DFT results

Formula & Space group & Case & Theory & Remark & Energy of substitution [eV] \\
\hline
PdNi2Si4 & R-3m & Ga substituting for Si (9-fold site), 1 in 16 & DFT-PBEsol & - & 0.01 \\
TiCu₂Al & Fm-3m & Si_Al defect, 1 in 8 & r2SCAN+SOC & - & 0.64 \\
Ta₂W₂S₇Te & P3m1 & Nb_W defect (next to 3 S and 3 Te), 1 in 8 & PET-OMat-S (machine-learned potential) & doubtful: it includes the strain energy of another functional's geometry & -0.96 \\
La₄Ti₃O₁₂ & R-3 & Ta_Ti defect (site 2 of 2), 1 in 6 & rMS-RPBEl & doubtful: it includes the strain energy of another functional's geometry & 1.63 \\
Fe4CoPt3 & C2/m & Cu substituting for Pt (next to 4 Co and 8 Fe), 1 in 12 & MACE-MPA-0 (machine-learned potential) & - & 0.97 \\
Ti₂Co₃Ni & R-3m & Hf_Ti defect, 1 in 8 & DFT-HSE06 & doubtful: it includes the strain energy of another functional's geometry & -10.17 \\
rhombohedral perovskite KNbO₃ & - & Ra_K defect, 1 in 7 & DFT-r2SCAN & - & -1.38 \\
SrCa2Mg9 & R-3m & Y substituting for Ca, 1 in 8 & DFT-r2SCAN & doubtful: it includes the strain energy of another functional's geometry & 0.04 \\
Ca2AuGe2 & C2/m & Sr substituting for Ca (11-fold site), 1 in 12 & DFT-r2SCAN & - & 0.15 \\
VNb₂TaC₄ & R-3m & Ge_C defect (next to 3 Nb and 3 Ta), 1 in 16 & DFT (LDA) & doubtful: it includes the strain energy of another functional's geometry & 4.10 \\
MnBiAsO₅ & P-1 & Cr_Mn defect, 1 in 4 & DFT-r2SCAN & - & 0.63 \\
ilmenite-type ZnTiO₃ & R-3 & Ge_Ti defect, 1 in 8 & DFT-PBEsol & - & 4.36 \\